amorphous InGaZnO4 of low density (5.53 g/cm³), O atom (neighbours Ga at 1.85 Å (which has 4 O), Ga at 1.87 Å (4 O), In at 2.21 Å (5 O); 2.94 Å from the defect) at an O vacancy (charge 0; the missing O was bonded to 2 In and 1 Ga; nearest metals Ga at 1.8 Å, In at 1.8 Å, In at 2.7 Å, Ga at 2.9 Å and Zn at 3.3 Å) by DFT-r2SCAN (remark: such values missed their lab check; a learned potential made the glass) -> C_Q(¹⁷O) 4.82 MHz, ηQ 0.69
non-crystalline In–Ga–Zn oxide with [In]:[Ga]:[Zn] = 1:3:2, O atom (bonded to 1 In and 2 Ga at 1.85 to 2.28 Å), pristine structure from quench run 4 by LAK on r2SCAN geometries (remark: such values missed their lab check; a learned potential made the glass) -> C_Q(¹⁷O) 4.74 MHz
non-crystalline In–Ga–Zn oxide with [In]:[Ga]:[Zn] = 2:1:2, O atom (bonded to 1 In, 1 Ga and 1 Zn; 3.66 Å from the defect) at an O vacancy (charge +2; the missing O was bonded to 2 In and 2 Zn; nearest metals In at 2.4 Å, Zn at 2.7 Å, In at 2.8 Å, Zn at 3.2 Å and In at 3.6 Å) by HSE06 on r2SCAN geometries (remark: such values missed their lab check; a learned potential made the glass; includes a lasting rearrangement of the glass) -> C_Q(¹⁷O) 4.05 MHz
amorphous Ga2O3, O atom (bonded to 3 Ga at 1.84 to 1.98 Å), defect-free, quenched sample 4 by DFT-r2SCAN (remark: such values missed their lab check; a learned potential made the glass) -> C_Q(¹⁷O) 6.59 MHz, ηQ 0.11
non-crystalline In–Ga–Zn oxide with [In]:[Ga]:[Zn] = 1:4:1, O atom (bonded to 2 In and 2 Ga at 1.92 to 2.15 Å), pristine structure from quench run 1 by DFT-r2SCAN (remark: such values missed their lab check; a learned potential made the glass) -> C_Q(¹⁷O) 2.33 MHz, ηQ 0.74
non-crystalline In–Ga–Zn oxide with [In]:[Ga]:[Zn] = 10:1:1, O atom (bonded to 4 In; 3.44 Å from the defect) at interstitial H (charge -1; as a hydroxyl; nearest metals Zn at 2.5 Å, In at 2.6 Å, In at 2.7 Å, In at 3.4 Å and In at 3.6 Å) by HSE06 on r2SCAN geometries (remark: such values missed their lab check; a learned potential made the glass; it may ionize in a larger cell; metals trap two of the electrons, and in HSE06 such forms are almost never as stable as charge +1; includes a lasting rearrangement of the glass) -> C_Q(¹⁷O) -1.44 MHz
amorphous indium gallium oxide with an atomic In:Ga ratio of 1:1, O atom (bonded to 2 In and 1 Ga; 2.37 Å from the defect) at interstitial H (charge -1; as H on metal; nearest metals Ga at 1.6 Å, In at 1.9 Å, Ga at 2.7 Å, In at 2.9 Å and Ga at 3.0 Å) by HSE06 on r2SCAN geometries (remark: such values missed their lab check; a learned potential made the glass; usually not the lowest form at this charge) -> C_Q(¹⁷O) 3.50 MHz
non-crystalline In–Ga–Zn oxide with [In]:[Ga]:[Zn] = 5:1:6, O atom (bonded to 2 In, 1 Ga and 1 Zn; 3.62 Å from the defect) at interstitial H (charge +1; as a hydroxyl; nearest metals Zn at 2.5 Å, Zn at 2.6 Å, In at 2.6 Å, In at 2.6 Å and In at 2.8 Å) by HSE06 on r2SCAN geometries (remark: such values missed their lab check; a learned potential made the glass; the sign means little, as η is near 1) -> C_Q(¹⁷O) -2.44 MHz